Calculated properties

With harmonic transition-state theory on RPBE//rev-vdW-DF2, we obtain for the reaction Rh(C2H4)2(acac)* → Rh(C2H4)(acac)* + C2H4* on Rh(111) precovered with 6.4 CH3 per nm² (1.57 nm² cell, acac: acetylacetonate) (remark: a lower path may have been missed; DFT didn't follow the whole path; may be too fast, as any rise to the separated fragments isn't counted; the reactant is unbound in this method, so this means little) a log10 of the forward rate constant in s⁻¹ at 200 °C of -22.6, a log10 of the forward rate constant in s⁻¹ at 300 °C of -16.7 and a log10 of the forward rate constant in s⁻¹ at 400 °C of -12.5.
With harmonic transition-state theory on r2SCAN+rVV10//rev-vdW-DF2, we obtain for the reaction N2O* → N2* + O* on Ir(111) precovered with 9.7 O per nm² (1.03 nm² cell) (remark: the same calculation in rev-vdW-DF2 missed its lab check on clean surfaces' barriers; the layer rearranges into a higher form than its reference, and a lower one may exist; the search may have missed a lower arrangement of the layer) a log10 of the forward rate constant in s⁻¹ at 200 °C of 4.2, a log10 of the forward rate constant in s⁻¹ at 300 °C of 5.3, a log10 of the forward rate constant in s⁻¹ at 400 °C of 6.1, a log10 of the reverse reaction rate per site in s⁻¹ at unit coverages and 300 °C of -6.5 and a log10 of the reactive sticking coefficient at 300 °C, neglecting site blocking by the layer of -6.4.
Calculations on the reaction Ru(acac)2(CO)2* → Ru(acac)2(CO)* + CO* on Ru(0001) precovered with 5.7 NH per nm² (1.59 nm² cell, acac: acetylacetonate) with harmonic transition-state theory on RPBE//rev-vdW-DF2 (remark: may be too fast, as any rise to the separated fragments isn't counted; the reactant is unbound in this method, so this means little) yield a log10 of the forward rate constant in s⁻¹ at 200 °C of 8.8, a log10 of the forward rate constant in s⁻¹ at 300 °C of 9.4 and a log10 of the forward rate constant in s⁻¹ at 400 °C of 9.8.